First-principles data

polar tetragonal (P4mm) PbZr0.5Ti0.5O3(001) slab between the (001) faces of two short-circuited palladium electrodes, 16 cation planes thick, ending in (Zr,Ti)O2 below and PbO above, ordered alloy, fcc Pd strained to fit the film, single domain by LDA on r²SCAN+rVV10 geometries (remark: not checked against measurements; sensitive to the k-mesh; sensitive to spin; an interface reacted; such voltages were far off in lab checks, mostly with the wrong sign) → built-in voltage (top electron barrier minus bottom, at zero displacement field) 0.74 V
beta-trisilicon tetranitride [P6_3/m, No. 176], Fe_i, in its lowest form at each charge by DD-r²SCAN (remark: not checked against measurements) → transition level above valence band (+1/0) 5.51 eV, pressure coefficient of the transition level's height above the valence band (+1/0) -2 meV/GPa, pressure coefficient of the transition level's depth below the conduction band (+1/0) 16 meV/GPa
reaction Mo(PhEt)2* → Mo(PhEt)* + PhEt* on Mo(110) precovered with 9.1 CO per nm², 1.75 nm² cell, PhEt: ethylbenzene by rev-vdW-DF2 (remark: this method missed its lab check on clean surfaces' barriers; the path may rise further; any barrier to entering the layer is left out; only an estimate, as no saddle converged) → energy of the transition state relative to the gas-phase reactant -1.08 eV
an N vacancy with added 2 H near the interface of Si3N4 on the polar faces of GaN, 5.1 Å into the amorphous Si3N4 from interface 1, the Ga face, (0001), of GaN against Si3N4 by HSE06 (remark: one site in one model; includes a wider rearrangement of the stack; the passivant doesn't stay bonded at the defect; not checked against measurements) → binding energy (positive if bound) relative to 2 free H atoms (charge +1 before and after) 5.35 eV, binding energy (positive if bound) relative to 2 free H atoms (Fermi level at mid-gap of GaN) 5.61 eV, binding energy (positive if bound) relative to 2 free H atoms (Fermi level at the CBM of GaN) 4.49 eV
SrHfO3 perovskite (1 In replacing Hf, 1 H interstitial, 8-f.u. cell), lowest arrangement found, stress-free, space group P1, pseudocubic axes a ≤ b ≤ c by PBEsol (remark: the same calculation in r2SCAN+rVV10 missed its lab check) → soft-mode frequency along a 230 cm-1, soft-mode frequency along b 200 cm-1, soft-mode frequency along c 186 cm-1, soft-mode share of the ionic permittivity along a 0.12, soft-mode share of the ionic permittivity along b 0.18, soft-mode share of the ionic permittivity along c 0.23
3C-SiC [F-43m], interstitial C, 3C polytype, charge +1, D2 but nearly D2d symmetry by RPBE at r²SCAN's lattice → bond length C-C (at the defect) 1.323 Å
Ge4Se3S [P-1, No. 2], Ga_Ge, an ordered alloy, on the 2i site with 1 S + 2 Se neighbours at a mean 2.53 Å by DD-RSH-CAM (remark: a charge may not be stable; this method missed its lab check on levels) → zero phonon line (electron capture at charge 0) 0.90 eV
the aqueous equilibrium [WOF(OH)2(H2O)2] ⇌ [WOF(OH)3]⁻ + H2O + H⁺ by PBE0-D3(BJ)/SMD//B3LYP-D4 with 12 explicit outer waters (remark: the same calculation in ωB97M-V/SMD missed its lab check; the method's mean absolute error on like measurements is 2.2 log units) → pKa at 25 °C 3.8